First-principles data

- TiSnO4 in I41md: r2SCAN meta-GGA per-atom electron population of the occupied Ti(3d) states 1.9, occupied Ti 3d band center relative to the valence band maximum -3.43 eV, per-atom electron population of the occupied Sn(5s) states 0.6, occupied Sn 5s band center relative to the valence band maximum -6.72 eV, per-atom electron population of the occupied Sn(5p) states 0.8, occupied Sn 5p band center relative to the valence band maximum -4.23 eV
- orthorhombic Ga3Pt4La2 in Cmce: r2SCAN meta-GGA per-atom electron population of the occupied Ga(4s) states 1.2, occupied Ga 4s band center relative to the Fermi level -7.02 eV, per-atom electron population of the occupied Ga(4p) states 2.1, occupied Ga 4p band center relative to the Fermi level -3.62 eV
- orthorhombic ordered CaGa0.75Al0.25 in Pmm2: r2SCAN meta-GGA reflectivity (450 nm) 52 %, reflectivity (550 nm) 53 %, reflectivity (633 nm) 62 %, reflectivity (650 nm) 63 %
- Li3Cr2(PO4)2F2 in P-1: HSE06 hybrid DFT calculated minimum direct band gap 2.71 eV
- orthorhombic AlRh4Mn3 in Pmmm: r2SCAN meta-GGA atomic volume 13.8 Å³/atom
- C6H6O3 in P-1: HSE06 hybrid DFT calculated E_gap 3.83 eV
- Ti2Ir3Al in Cmmm: r2SCAN meta-GGA ħω_p 3.86 eV, rms electron group velocity at EF 3.02 ×10⁵ m/s, bulk resistivity × electron mean free path 11.1 ×10⁻¹⁶ Ω m², ħω_p,min 2.40 eV, ħω_p (max) 4.59 eV, ρλ product along the best axis 8.29 ×10⁻¹⁶ Ω m²
- Hf2Nb3Ge4 in P21/c: r2SCAN meta-GGA E_form -0.69 eV atom⁻¹